SrGaAl (P4/nmm)
functional: r²SCAN
bare conduction-electron plasma energy Ep: 2.77 eV
minimum unscreened plasma energy over polarizations: 1.05 eV
lowest plasmon frequency: 12.04 eV
opaque-surface solar absorptance α_sol: 45 %
light transmittance τv of a 10 nm layer: 13 %
width of the energy range where the principal components of Re ε differ in sign: 0.34 eV

Ir2VSi (#123)
functional: r²SCAN
bare conduction-electron plasma energy Ep: 4.66 eV
opaque-surface solar absorptance α_sol: 49 %
light transmittance τv of a 10 nm layer: 17 %
absorptive part ε2 of the interband dielectric function averaged from 800 to 2500 nm: 15

Sr2Pt3 (Cmce)
functional: r²SCAN
bare conduction-electron plasma energy Ep: 3.27 eV
minimum unscreened plasma energy over polarizations: 2.15 eV
opaque-surface solar absorptance α_sol: 52 %
light transmittance τv of a 10 nm layer: 33 %
width of the energy range where the principal components of Re ε differ in sign: 0.00 eV
absorptive part ε2 of the interband dielectric function averaged from 800 to 2500 nm: 21

Ca2Zn3InAl4 (#115)
functional: r²SCAN
bare conduction-electron plasma energy Ep: 5.01 eV
minimum unscreened plasma energy over polarizations: 3.27 eV
lowest plasmon frequency: 12.75 eV
opaque-surface solar absorptance α_sol: 40 %
light transmittance τv of a 10 nm layer: 17 %
width of the energy range where the principal components of Re ε differ in sign: 0.00 eV

Y3Rh2Ge3 (#63)
functional: r²SCAN
bare conduction-electron plasma energy Ep: 2.92 eV
minimum unscreened plasma energy over polarizations: 2.13 eV
lowest plasmon frequency: 15.55 eV
opaque-surface solar absorptance α_sol: 50 %
light transmittance τv of a 10 nm layer: 33 %
width of the energy range where the principal components of Re ε differ in sign: 0.00 eV

Sc3CuIn3Si2 (#189)
functional: r²SCAN
bare conduction-electron plasma energy Ep: 3.42 eV
minimum unscreened plasma energy over polarizations: 2.93 eV
lowest plasmon frequency: 14.05 eV
opaque-surface solar absorptance α_sol: 45 %
light transmittance τv of a 10 nm layer: 21 %
width of the energy range where the principal components of Re ε differ in sign: 0.00 eV

TiTaV4 (#216)
functional: r²SCAN
bare conduction-electron plasma energy Ep: 3.48 eV
lowest plasmon frequency: 10.53 eV
opaque-surface solar absorptance α_sol: 37 %
light transmittance τv of a 10 nm layer: 10 %
absorptive part ε2 of the interband dielectric function averaged from 800 to 2500 nm: 42

LaAgIn2 (#63)
functional: r²SCAN
bare conduction-electron plasma energy Ep: 4.35 eV
minimum unscreened plasma energy over polarizations: 2.75 eV
lowest plasmon frequency: 11.29 eV
−ε1/ε2 at 633 nm: 0.18
opaque-surface solar absorptance α_sol: 44 %
light transmittance τv of a 10 nm layer: 33 %

Ho5S7 (#12)
functional: r²SCAN
bare conduction-electron plasma energy Ep: 2.23 eV
minimum unscreened plasma energy over polarizations: 0.98 eV
lowest plasmon frequency: 1.27 eV
width of the transparency window above the plasmon: 0.21 eV
opaque-surface solar absorptance α_sol: 77 %
light transmittance τv of a 10 nm layer: 87 %

Al5Si (#189)
functional: r²SCAN
bare conduction-electron plasma energy Ep: 11.73 eV
minimum unscreened plasma energy over polarizations: 11.49 eV
lowest plasmon frequency: 16.67 eV
−ε1/ε2 at 633 nm: 3.0
opaque-surface solar absorptance α_sol: 7 %
light transmittance τv of a 10 nm layer: 7 %

Cr2MnCo (#216)
functional: r²SCAN
bare conduction-electron plasma energy Ep: 2.08 eV
lowest plasmon frequency: 9.22 eV
opaque-surface solar absorptance α_sol: 45 %
light transmittance τv of a 10 nm layer: 14 %
absorptive part ε2 of the interband dielectric function averaged from 800 to 2500 nm: 26

Ba2Pd4GaSn3 (#115)
functional: r²SCAN
bare conduction-electron plasma energy Ep: 4.21 eV
minimum unscreened plasma energy over polarizations: 3.26 eV
lowest plasmon frequency: 11.33 eV
−ε1/ε2 at 633 nm: 1.0
opaque-surface solar absorptance α_sol: 35 %
light transmittance τv of a 10 nm layer: 45 %

Ca3InSn2 (P4/mmm)
functional: r²SCAN
bare conduction-electron plasma energy Ep: 5.52 eV
minimum unscreened plasma energy over polarizations: 3.92 eV
lowest plasmon frequency: 11.65 eV
−ε1/ε2 at 633 nm: 1.3
opaque-surface solar absorptance α_sol: 29 %
light transmittance τv of a 10 nm layer: 46 %

YIrAsO (#129)
functional: r²SCAN
bare conduction-electron plasma energy Ep: 3.57 eV
minimum unscreened plasma energy over polarizations: 0.76 eV
lowest plasmon frequency: 16.15 eV
onset of interband transitions: 0.65 eV
opaque-surface solar absorptance α_sol: 63 %
light transmittance τv of a 10 nm layer: 44 %

Mg2AgSn (#11)
functional: r²SCAN
bare conduction-electron plasma energy Ep: 5.32 eV
minimum unscreened plasma energy over polarizations: 3.77 eV
lowest plasmon frequency: 11.73 eV
−ε1/ε2 at 633 nm: 0.24
opaque-surface solar absorptance α_sol: 33 %
light transmittance τv of a 10 nm layer: 18 %

CuAg8Zn2 (C2/m)
functional: r²SCAN
bare conduction-electron plasma energy Ep: 8.40 eV
minimum unscreened plasma energy over polarizations: 8.14 eV
−ε1/ε2 at 633 nm: 7.2
opaque-surface solar absorptance α_sol: 12 %
light transmittance τv of a 10 nm layer: 53 %
width of the energy range where the principal components of Re ε differ in sign: 0.00 eV